PET-OMat-S (machine-learned potential) predicts that Mn2Rh3As (space group P-3m1) has a Hill-averaged shear modulus GH of 41.99 GPa, an E_VRH of 115.9 GPa, an elastic stiffness constant C11 of 237.6 GPa, an elastic stiffness constant C12 of 136.7 GPa, an elastic stiffness constant C13 of 109.7 GPa and an elastic stiffness constant C33 of 266.2 GPa.
PET-OMAD-S (machine-learned potential) gives Ca2Ir4ZnSi3 (space group P-4m2) (constrained to the Ca2Ir4ZnGe3 lattice) a Hill-averaged shear modulus GH of 46.16 GPa, an E_VRH of 122.8 GPa, an elastic stiffness constant C11 of 183.2 GPa, an elastic stiffness constant C12 of 82.82 GPa, an elastic stiffness constant C13 of 95.23 GPa and an elastic stiffness constant C33 of 170.0 GPa.
PET-MAD-S 1.6 (machine-learned potential) predicts that Sn3Sb2Se6 (space group P-31m) has a Hill-averaged shear modulus GH of 20.38 GPa, an E_VRH of 52.43 GPa, an elastic stiffness constant C11 of 60.51 GPa, an elastic stiffness constant C12 of 29.78 GPa, an elastic stiffness constant C13 of 27.00 GPa and an elastic stiffness constant C33 of 81.12 GPa.
MACE-MPA-0 (machine-learned potential) predicts that Pt4CoRhCu8 (space group P2/m) has a Hill-averaged shear modulus GH of 68.77 GPa, an E_VRH of 183.1 GPa, an isotropic Poisson ratio (VRH) of 0.331, a longitudinal acoustic velocity (polycrystalline average) of 4.611 km/s, a transverse sound velocity vt of the polycrystalline aggregate of 2.315 km/s and a Debye temperature from elastic wave velocities of 325.4 K.
PET-MAD-S 1.6 (machine-learned potential) gives V6Pb2O (space group P-3m1) a Hill-averaged shear modulus GH of 42.16 GPa, an E_VRH of 114.4 GPa, an elastic stiffness constant C11 of 162.6 GPa, an elastic stiffness constant C12 of 105.0 GPa, an elastic stiffness constant C13 of 108.4 GPa and an elastic stiffness constant C33 of 249.3 GPa.
DFT-PBEsol gives Ga2AlAs2Sb (space group P3m1) a Hill-averaged shear modulus GH of 35.03 GPa, an E_VRH of 88.39 GPa, an elastic stiffness constant C11 of 112.6 GPa, an elastic stiffness constant C12 of 41.10 GPa, an elastic stiffness constant C13 of 28.81 GPa and an elastic stiffness constant C33 of 134.2 GPa.
MACE-MPA-0 (machine-learned potential) predicts that Y5ScIn2O2 (space group Amm2) has a Hill-averaged shear modulus GH of 37.10 GPa, an E_VRH of 93.90 GPa, an isotropic Poisson ratio (VRH) of 0.265, a longitudinal acoustic velocity (polycrystalline average) of 4.531 km/s, a transverse sound velocity vt of the polycrystalline aggregate of 2.560 km/s and a Debye temperature from elastic wave velocities of 302.4 K.
PET-OMat-S+D3(BJ) (machine-learned potential) gives LiVPtHg (space group F-43m) a Hill-averaged shear modulus GH of 23.41 GPa, an E_VRH of 66.64 GPa, an elastic stiffness constant C11 of 156.0 GPa, an elastic stiffness constant C12 of 138.7 GPa, an elastic stiffness constant C44 of 44.38 GPa and an isotropic Poisson ratio (VRH) of 0.423.